We ran B2GP-PLYP-D3(BJ)//ωB97X-D3(BJ) on gaseous RhO3 (name: rhodium trioxide) (remark: this method's mean absolute error is over its lab check's limit; the double hybrid and the other functionals disagree) and found that its adiabatic electron affinity (AEA) is 4.83 eV.
When gaseous RuOCl (name: chlorooxoruthenium) is calculated with G0W0@ωB97X-D3(BJ)//ωB97X-D3(BJ) (remark: not checked against measurements; a ground state's spin is unsure), the IE of occupied level 1, numbered from the top with degenerate levels merged is 9.4 eV, the IE of occupied level 2, numbered from the top with degenerate levels merged is 9.7 eV, the IE of occupied level 3, numbered from the top with degenerate levels merged is 9.8 eV, the IE of occupied level 4, numbered from the top with degenerate levels merged is 10.8 eV, the IE of occupied level 5, numbered from the top with degenerate levels merged is 11.1 eV and the IE of occupied level 6, numbered from the top with degenerate levels merged is 11.4 eV.
When oxygen vacancy near the a-Al2O3/a-SiO2 interface (z = 5.2 Å into amorphous Al2O3, with z = 0 at interface 1) is calculated with HISS (remark: one site in one model; includes a wider rearrangement of the stack; the carrier is trapped on other atoms nearby; a lower structure may be missing; the same calculation in HSE06 missed its lab check), the (+2/0) charge transition level above the a-Al2O3 VBM is 5.22 eV.
We ran r2SCAN ΔSCF on an O atom (bonded to 3 Hf at 2.06 to 2.17 Å and 1 Mg at 2.28 Å; bonded to the added Mg; 4.4 Å into the monoclinic HfO2(010) from the electrode's outer plane) at Mg on Hf's site (3.2 Å into the monoclinic HfO2(010) from the electrode's outer plane) in a stack of monoclinic HfO2(010) sandwiched between Mo(110) electrodes with 5.6 additional O atoms/nm² (remark: atoms' shifts narrowly missed their lab check; one small model of the interface; the shift's zero is unsure by a few tenths of an eV) and found that its O 1s core-level shift relative to the mean binding energy 3 to 5.5 Å from the metal in defect-free monoclinic HfO2(010) is -0.36 eV.
When Sn on N's site in WN [Pm-3m] (rich limits set by the pure elements or spontaneous vacancies, ignoring other compounds) is calculated with RPBE on r2SCAN geometries (remark: not checked against measurements), the heat of solution of bulk tin at the W-rich limit is 5.20 eV and the heat of solution of bulk tin at the N-rich limit is 5.68 eV.
We ran HSE on interstitial H near the interface of amorphous SiO2 on β-Ga2O3(-201) (0.1 Å into the β-Ga2O3 from interface 2, bonded to 1 O at charge +1, bonded to 1 Ga at charge -1) (remark: one site in one model; a metastable level; the H stays a proton, with its electrons on the stack's own atoms; its depth differs with its charge; this method missed its lab check; includes rebonding) and found that its vertical level above valence band of β-Ga2O3 (charge -1 to 0) is 0.62 eV, its reorganisation energy released in charge state 0 after vertical charge transition from -1 is 2.22 eV and its mass-weighted displacement ΔQ between charge states 0 and -1 is 8.7 amu^½ Å.
When Co replacing Ti (CoTi) in tetragonal STO (charge 0, spin 1/2, about C1 symmetry, nucleus: O with 1 Co at 1.83 Å, 1 Ti at 2.13 Å and 4 Sr at 2.63 to 2.79 Å, 1.83 Å from the atom with the most spin) is calculated with r2SCAN on HSE06 geometries (remark: some of the distortion may be the host's own), the ¹⁷O quadrupole coupling constant is -7.23 MHz and the Voronoi spin population of the atom is 0.082 electrons.
We ran HISS on Ge on Si's site next to P on Si's site in β-Si3N4 [P63/m] (net spin 1 μB at charge 0 and 0 μB at charge -1, in a metastable form at charge -1) (remark: one charge is never the lowest (negative U); such barriers missed their lab check, and real ones can be far lower) and found that its ΔE_b for electron capture, q = 0 (classical, from potential energy curves along the configuration coordinate) is 0.02 eV, its activation barrier for capture of an electron at charge 0, Marcus model is 0.00 eV and its Marcus barrier for hole capture in charge state -1 is 1.85 eV.
We ran rev-vdW-DF2 on the band of the Mo-O stretch of O bonded to Mo (one mode per cell) at the reacting site after the step O-MoOCl3* + H2O → O-MoOCl2(OH)* + HCl (earlier: MoOCl4 binds at O-H and loses Cl as HCl) on (101) surface of α-cristobalite SiO2 with 4.9 Q³ silanols/nm² (1.6 nm² per periodic cell) (remark: such values missed their lab check in r2SCAN+rVV10; the product may have lower forms) and found that its ω_harm is 1026 1/cm.
When the W–Ba complex (WHf–BaHf) in monoclinic hafnia (charge +1, spin 1/2, about C1 symmetry, nucleus: W with 7 O at 1.79 to 2.25 Å, part of the defect, 4.68 Å from the atom with the most spin) is calculated with PBEsol on HSE06 geometries (remark: transition-metal guests' couplings missed their lab check; a lower, rearranged state exists; the PAW potential made test molecules' isotropic parts too large; the isotropic part lacks core polarization), the isotropic hyperfine parameter a for ¹⁸³W is -0.23 MHz.
We ran RPBE on a single Pt adatom at a densely packed step edge of Ta(110) (remark: the same calculation in r2SCAN+rVV10 missed its lab check on barriers) and found that its energy barrier for adatom hops across the upper terrace is 0.630 eV, its diffusion barrier for hopping along the lower step edge is 0.563 eV, its energy barrier for an adatom at the upper step edge to hop down to the lower terrace is 0.963 eV, its Schwoebel barrier for hopping over the step edge (descent saddle less terrace saddle) is 0.456 eV, its E_a for step descent by exchange (initial state at the upper step edge) is 0.996 eV and its saddle-point energy for step descent by exchange relative to the terrace-diffusion saddle point is 0.489 eV.
We ran rev-vdW-DF2 on the reaction Co(tmeda)Cl2* + O* → Co(CH3N(CH3)CH2CHN(CH3)CH3)Cl2* + OH* on Co(0001) (tmeda: tetramethylethylenediamine) (remark: the barrier may be far too high, as the path may not begin at the reactant's lowest pose; further bonds break past the saddle) and found that its d(C–H) at the transition state for the bond being cleaved is 1.75 angstrom, its H–O distance in the transition state, forming bond is 1.07 angstrom, its magnitude of the imaginary frequency at the transition state in the rigid-slab approximation is 587 1/cm, its q_Bader(ads) at the TS is -1.18 e and its ΔE_ZPE‡ for the forward reaction is -0.26 eV.
When a Ga atom (neighbours O at 1.80, 1.82, 1.86 and 1.88 Å; nearest metal Zn at 2.72 Å; 4.77 Å from the defect) at an O vacancy holding one H (charge 0; as H on metal; the missing O was bonded to 2 Ga and 2 Zn; nearest metals Ga at 1.8 Å, Ga at 2.0 Å, Zn at 2.1 Å, Zn at 2.7 Å and Zn at 2.8 Å) in amorphous Ga-Zn oxide (Ga:Zn = 2:1) is calculated with LAK on r2SCAN geometries (remark: not checked against measurements; a learned potential made the glass; the isotropic part lacks core polarization; this form is never the stable one in HSE06), the isotropic hyperfine parameter for ⁶⁹Ga is 56.2 MHz, the smallest-magnitude principal component of the ⁶⁹Ga HFC tensor is 54.2 MHz, the principal value of A(⁶⁹Ga) with the second-largest magnitude is 54.7 MHz and the largest-magnitude principal component of the gallium-69 hyperfine interaction is 59.9 MHz.
We ran HSE on Ni replacing B (NiB) in cubic boron arsenide (most stable geometry for each charge state) (remark: not checked against measurements) and found that its trace of the relaxation volume tensor for q = -2, E_F at the VBM is 10.8 Å³, its defect relaxation volume in charge state -2 at E_F = E_CBM is 12.9 Å³, its dΔE_f/dε for (001) in-plane biaxial strain (positive in tension), q = -2, ε_F = 0 at the VBM is -149 meV/%, its lowest slope of formation energy vs. tensile strain among defect orientations, uniaxial stress along [110], charge -2, Fermi level at the valence band maximum is -95 meV/% and its strain coefficient of the formation energy (tension positive) for uniaxial loading along [110] with free lateral relaxation, most positive over orientations, charge -2, Fermi level at E_V is -51 meV/%.
We ran LC-ωPBE-D3(BJ)/SMD//B3LYP-D4 on the aqueous oxidation of the Ga-Sb bond of Ga(OH)2(H2O)-SbH2 (a cluster model of GaSb) by Br2 (3 further explicit waters, etchant at 1 mol/L, multistep oxidation) (remark: this method missed its lab check; in ωB97M-V/SMD it lies below a neighboring minimum, so is no barrier from that side; includes the metal's uptake of water; the metal may hold too few waters) and found that its free energy at 25 °C of the third activated complex (cleavage of the Ga-Sb bond) with the separated reactants taken as zero is -213.1 kJ mol⁻¹.
We ran rev-vdW-DF2 on SiH2I2* → SiH2I* + I* on the Si-terminated NbSi2(10-12) surface with 3.9 N(CH3)2/nm² preadsorbed (slab cell with a surface area of 1.53 nm²) (remark: this method missed its lab check on clean surfaces' barriers; the layer rearranges into a higher form than its reference, and a lower one may exist; any barrier to entering the layer is left out; only an estimate, as no saddle converged) and found that its E_TS − E(gas-phase reactant) is 0.35 eV.
We ran PBEsol ΔSCF on r2SCAN+rVV10 geometries on a surface Zn atom (bonded to 3 O, and to I of the adsorbate; 1.4 Å below the adsorbate-free surface's top heavy atom) beside the adsorbed product of the step O-H* + SnI4 → O-SnI3* + HI on hydroxyl-covered wurtzite-type ZnO(0001) bearing 5.6 bridge-bonded OH groups per square nanometer (θ = 0.92 nm⁻²) (remark: its lab check passed, but had no case like this; the slab has an unscreened polarization field; the slab's own field lowers the top's lines by roughly 0.2 eV against the substrate's; the product may have lower forms) and found that its Zn 2p3/2 chemical shift referenced to the substrate's own Zn 2p3/2 line is 0.23 eV.
When (001)-oriented polar orthorhombic Hf0.5Zr0.5O2 (space group Pca2_1) between short-circuited titanium-terminated TiN(111) electrodes (8 cation planes thick, ordered alloy, rock-salt TiN strained to fit the film, abrupt single-domain model, polarization counted from cubic fluorite, with Ta in place of all the outermost cations and 1/2 O added for each outermost cation at its top interface, polarized away from the top interface) is calculated with PBEsol with a finer k-mesh on r2SCAN+rVV10 geometries (remark: the same calculation in HSE06 missed its lab check; the film became distorted at an interface), the electron SBH at the interface on the tail side of the polarization vector is 1.13 eV, the conduction-band offset from the electrode Fermi level (P toward the interface) is 0.29 eV, the φ_Bp at the interface where P points from the electrode into the film is 2.88 eV and the depth of the valence-band maximum below the electrode Fermi level (P toward the interface) is 3.72 eV.
We ran r2SCAN+rVV10 on bixbyite-type Y2O3(111) with 1.5 HBr per nm² adsorbed on the clean surface (1.94 nm² slab cell) (remark: from a provisional projection) and found that its mean Br-Y ICOHP for added bromine bonded to 3 Y is -1.89 eV and its average covalent bond order ICOBI between Br and Y for newly added Br bonded to 3 Y is 0.30.
When the N–Be complex (NC–BeC) in C (carbon) [Fd-3m] (charge +1, spin 1, about C3v symmetry, nucleus: C with 4 C at 1.49 to 1.55 Å, 1.49 Å from the atom with the most spin, mean of 3 alike) is calculated with HSE, the smallest-magnitude principal value of the ¹³C hyperfine tensor is -3.08 MHz, the middle principal component of the carbon-13 HFC tensor (ordered by magnitude) is -6.30 MHz, the ¹³C hyperfine principal value A_zz (largest in magnitude) is -6.36 MHz and the core polarisation term of the ¹³C isotropic HFCC is -0.40 MHz.
When the vacancy–O complex (VGa–OP) in zincblende gallium phosphide (charge 0, spin 1, about C3v symmetry, nucleus: P with 4 Ga at 2.36 to 2.37 Å, 3.91 Å from the atom with the most spin, mean of 3 alike) is calculated with r2SCAN on HSE06 geometries (remark: the isotropic part lacks core polarization), the ³¹P Fermi contact hyperfine constant is 14.3 MHz and the ³¹P anisotropic hyperfine coupling constant b (A∥ = a + 2b) is 6.85 MHz.
When the substitutional Ti-S pair (both on Ru sites) in Ru (ruthenium) [P6_3/mmc] (supercell of 96 sites, pair distance 2.60 Å, ideal sites 2.71 Å apart, 2 shared host neighbours) is calculated with r²SCAN, the relaxation volume change ΔV_rel on pairing is 0.1 Å³, the max. displacement of a matrix atom is 0.10 angstrom, the Ti Bader charge is 1.42 e, the d_min(Ti-Ru) is 2.65 angstrom, the Ti off-site displacement is 0.07 angstrom and the S Bader charge is -0.62 e.
We ran rev-vdW-DF2 on fluorine-assisted abstraction Si2H6* + F* → SiH3SiH2* + HF* on Ir(211) precovered with 12.8 F per nm² (slab cell with a surface area of 1.09 nm²) (remark: this method missed its lab check on clean surfaces' barriers; the layer rearranges into a higher form than its reference, and a lower one may exist; a pose with a barely broken bond is lower; an adsorbed state may be short-lived; it may split as it lands; an earlier saddle may be higher; the top lies below the separated reactants or products) and found that its transition-state energy relative to the separately adsorbed reactants is -0.33 eV.
We ran optB88-vdW//rev-vdW-DF2 on the reaction CH2C(CH2)NH* → CH2C(CH2)N* + H* on Hf/N-terminated HfN(100) (remark: the same calculation in rev-vdW-DF2 missed its lab check) and found that its E_TS − E_IS, with the adsorbed reactant as initial state is 1.46 eV.
We ran rev-vdW-DF2 on atomic I adsorbed on Si-terminated IrSi(011) (axes b < a < c) precovered with 5.1 F per nm² (slab cell with a surface area of 1.57 nm²) and found that its smallest bond length between I of the adsorbate and Ir of the surface is 2.71 angstrom.
We ran LAK on r2SCAN geometries on an In atom (bonded to 6 O; 3.92 Å from the defect) at an O vacancy (charge 0; the missing O was bonded to 2 In and 2 Ga; nearest metals In at 1.9 Å, Ga at 2.1 Å, Ga at 2.2 Å, In at 2.4 Å and Zn at 2.9 Å) in amorphous oxide with a metal composition of In:Ga:Zn = 2:1:2 (remark: such values missed their lab check, which had only other elements; a learned potential made the glass; it may ionize in a larger cell) and found that its ¹¹⁵In quadrupolar coupling constant C_Q is 108 MHz.
When the removal of one surface atom as GaCl3(g) on GaN(10-10) + 4.1 Cl/nm² (adsorbed on the bare surface) (0.99 nm² slab cell) is calculated with HSE06//r2SCAN+rVV10 (remark: not checked against measurements; an upper bound), the ΔE_rem (minimum over sites found, any ligands supplied by the surface) is 5.34 eV.
We ran r2SCAN+rVV10 on Zn0.67Mg0.33O with 12.5% cation-site Y doping compensated by 6.25% cation-site vacancies in the layered-hexagonal (h-BN-type) phase, layers held planar (unstressed, disorder represented by a single Zn23Mg16Y6O48 quasirandom cell) and found that its volume/cation is 23.49 Å³ and its lattice parameter ratio c/a is 1.259.
When iPrOH adsorbed on fluorinated bixbyite In2O3(111), with 3.4 bridging F per nm² (molecular adsorbate, areal density 0.56 nm⁻²) is calculated with r2SCAN+rVV10, the net Bader charge of the adsorbate is 0.06 e and the VL shift upon adsorption is -0.44 eV.
When In–O bond cleavage in In(OH)2(H2O)-OIn(OH)2(H2O) (a cluster model of In2O3) by HF together with H3O⁺ in aqueous solution (with 3 extra waters treated explicitly, 1 mol L⁻¹ preassembled etchant, metal first coordinates the incoming group) is calculated with ωB97M-V/SMD//B3LYP-D4 (remark: this method missed its lab check; the change with temperature is unreliable; a structure keeps a stray imaginary mode; the metal has fewer neighbors than in many solids, so may react far more easily than its film; the metal may hold too few waters; ωB97M-V's barriers on metals are below measured ones; forms with a further bridge, which can be much lower, were left out), the Gibbs energy of activation at 80 °C taken as the largest increase from the reactants or any preceding minimum is 52.0 kJ mol⁻¹ and the log10 of the Eyring rate constant per bond (s⁻¹) at 80 °C and 1 M preassociated etchant is 5.2.
We ran r2SCAN-D4//ωB97X-D3(BJ) on the gas-phase dissociation SnMe3(NiPr2) → SnMe2(NiPr2) + CH3 (remark: not checked against measurements) and found that its ΔE_diss(0 K) is 2.46 eV.
We ran r²SCAN on an O atom (bonded to 4 Zn; 2.70 Å from the defect) at an O vacancy holding one H (charge -1; as H on metal; the missing O was bonded to 1 In and 3 Zn; nearest metals Zn at 1.8 Å, Zn at 2.0 Å, Zn at 2.2 Å, In at 2.7 Å and Zn at 3.0 Å) in amorphous indium-zinc oxide (1:5 In:Zn) (remark: such values missed their lab check; a learned potential made the glass; it may ionize in a larger cell; metals trap two of the electrons, and in HSE06 such forms are almost never as stable as charge +1; includes a lasting rearrangement of the glass) and found that its ¹⁷O C_Q is 3.88 MHz and its η (EFG) is 0.20.